DFT results

Cs<sub>2</sub>Rb<sub>3</sub>TlBr<sub>6</sub> (#12) by r2SCAN+rVV10 -> CBM effective mass 0.75 m_e
AcP<sub>2</sub>O<sub>6</sub>Cl (#15) by DFT (r2SCAN) -> CBM effective mass 1.00 m_e
Sr5N2Se2 (C2/m) by r2SCAN+rVV10 -> CBM effective mass 0.30 m_e
KBa<sub>2</sub>AcS<sub>4</sub> (#10) by r2SCAN+rVV10 -> CBM effective mass 0.50 m_e
InSnS<sub>2</sub>Br (#11) by r2SCAN+rVV10 -> CBM effective mass 0.49 m_e
Na<sub>5</sub>ReO<sub>6</sub> (#12) by DFT (r2SCAN) -> CBM effective mass 2.10 m_e
ZnMo2O4 (P-1) by r2SCAN+U -> CBM effective mass 6.10 m_e
Sc2SmTe6Tl3 (C2/m) by r2SCAN+rVV10 -> CBM effective mass 0.89 m_e
C18H5F5 (P-1) by r2SCAN+rVV10 -> CBM effective mass 11.00 m_e
Rb<sub>2</sub>NaRhCl<sub>6</sub> (#164) by r2SCAN+rVV10 -> CBM effective mass 1.60 m_e
Na4TcN3 (Cc) by DFT (r2SCAN) -> CBM effective mass 9.50 m_e
creedite (Ca<sub>3</sub>Al<sub>2</sub>(SO<sub>4</sub>)(OH)<sub>2</sub>F<sub>8</sub>·2H<sub>2</sub>O) by DFT (r2SCAN) -> CBM effective mass 0.57 m_e
Ga5As3S3 (Pmm2) by DFT (r2SCAN) -> CBM effective mass 0.17 m_e
BaLa<sub>4</sub>Cu<sub>5</sub>O<sub>12</sub> (#83) by DFT (r2SCAN) -> CBM effective mass 1.20 m_e
SrCd<sub>2</sub>F<sub>6</sub> (#162) by DFT (r2SCAN) -> CBM effective mass 0.56 m_e
(C<sub>2</sub>H<sub>10</sub>N<sub>2</sub>)Br<sub>2</sub> (#12) by r2SCAN+rVV10 -> CBM effective mass 0.59 m_e